Q: What does MACE-MPA-0 (machine-learned potential) give for InGa₂Al₃N₆ in P3m1, No. 156?
A: The volume is 11.8 Å³/atom.

Q: What does DFT-PBEsol give for TaNiAl2 in I4/mmm?
A: The volume is 14.5 Å³/atom.

Q: What does PET-OMat-S (machine-learned potential) give for ordered CdSe₀.₂₅S₀.₇₅ in P-43m, No. 215?
A: The volume is 27.1 Å³/atom.

Task: estimate the DFT-r2SCAN result for Ta2Nb2CN3 in P4/mmm (at 2 GPa).
Answer: volume 10.8 Å³/atom